{"formula": "AlF₃/α-AlF₃(011̄2) with one AlF₃ unit added", "case": "reaction Al* + 3 F* + 2 NH3(g) → AlF3(NH3)2(g) at the added Al atom (originally bonded to 5 F), 1.92 nm² supercell", "xc": "ωB97M-V//r2SCAN+rVV10", "remark": "not checked against measurements", "overall reaction energy per atom removed [eV]": 0.60}